Simulation summary

HSE06 + transition-state theory with a kT/h prefactor run on regular Si-O bond near the interface of HfO2/SiO2 on Si(001), 1.7 Å into the amorphous SiO2 from interface 1, the upper (001) face of Si against SiO2, total charge 0, reaction: among the atoms of Si-O + H2, a step that breaks Hf-H and H-H and forms O-H and Si-H (remark: one path at one site in one model; a more direct path may be much lower; not checked against measurements) finished: log10(k_forward [s⁻¹]), ZPE included, at 125 °C = -24.5, log10(k_forward [s⁻¹]), ZPE included, at 400 °C = -9.0, log10(k_reverse [s⁻¹]) at 125 °C, incl. ZPE = 2.2, log10(k_reverse [s⁻¹]) at 400 °C, incl. ZPE = 6.8